DFT results

rhombohedral La3Au3BiSbPH3 (R3) by rMS-RPBEl -> mh* (harmonic average over directions) 0.179 m_0, enthalpy of mixing ΔH_mix from the R3 end members La3Au3Bi2SbH3 and La3Au3SbP2H3 -2.120 meV per atom
monoclinic TlSeS (P21/c) by LDA -> mh* (harmonic average over directions) 0.388 m_0
orthorhombic Ca2ThTeS3 (Amm2) by PBEsol -> mh* (harmonic average over directions) 0.699 m_0, G_VRH 23.11 GPa, Hill Young's modulus EH 58.00 GPa, max. Γ phonon freq. (computed cell) 266.9 cm^-1, enthalpy of mixing ΔH_mix from the Cmmm end members Ca2ThTe4 and Ca2ThS4 4.042 meV per atom, Poisson's ratio (Voigt–Reuss–Hill average) 0.255
tetragonal MgAg2SnS4 (I-4) by vdW-DF-cx -> mh* (harmonic average over directions) 0.379 m_0
trigonal LaInCu2O4 (P-3m1) by AM05 (remark: doubtful: the gap is so narrow that the bands may be inverted) -> mh* (harmonic average over directions) 1.874 m_0
Pb2Sb2O4BrCl (Amm2) by rSCAN -> mh* (harmonic average over directions) 2.152 m_0
Sr2Ca4TeS5 (C2) by mTASK -> mh* (harmonic average over directions) 0.665 m_0
rhombohedral ScAuS2 (R-3m) by r²SCAN -> mh* (harmonic average over directions) 0.421 m_0